Simulation summary

a (010)-oriented InAl3AsSb3 surface [Cm, No. 8] (10.8 Å thick) was studied in LDA, where its calculated minimum direct band gap equals 0.944 eV. Within r2SCAN+D3(BJ), Mo substituting for Ga (site 2 of 2) in gamma-GaSe [R3m] (1 in 14) is found to have a net spin magnetic moment per cell of 3 μB and a maximum atom-resolved spin moment of 2.042 μB.